Simulation summary

half-Heusler TiIrAs (F$\bar{4}$3m) by r2SCAN shifted to the HSE06 gap → direct absorption at 589 nm 4.8 per μm, efficiency of an ideal solar cell 0.5 μm thick by direct absorption 28.8 %